DFT results

PET-OMat-S (machine-learned potential) gives Ca6ZnAl in I4/mmm a bulk modulus of 22 GPa. HSE06 gives the (110) face of FeCo4 in I4/m, no. 87 (8.8 Å thick) a work function of 4.04 eV. HSE06 predicts that LaNiRhSn2 in P4/nmm, no. 129 has a density of states within about 0.4 eV of the Fermi level of 0.392 states/eV per atom. GAM gives Zr_W (next to 4 Ag, 4 Al and 4 Cu) in W2Ag2CuAl3 in P4mm, no. 99 (1 in every 8 substituted) a density of states within about 0.4 eV of the Fermi level of 0.633 states/eV per atom. HSE06 gives Ca2SnS3O in Pmc21, no. 26 a density of 3.619 g/cm³, a mean distance to the nearest neighbour of 2.457 Å, a lattice constant a of 3.709 Å, a lattice constant b of 6.587 Å, a lattice constant c of 11.68 Å and a mean distance from O to its nearest neighbour of 2.296 Å. LDA predicts that HfTiSn in P-62m, no. 189 (remark: doubtful: it includes the strain energy of another functional's geometry) has a formation energy of -0.41 eV/atom. PBEsol+D3 gives Zn6Se5Te in P31m a hole mass (harmonic mean over directions) of 0.241 m_e. r²SCAN gives Ti substituting for Sc in ScPdNiGa in F-43m (1 in 8) a substitution energy of 0.38 eV.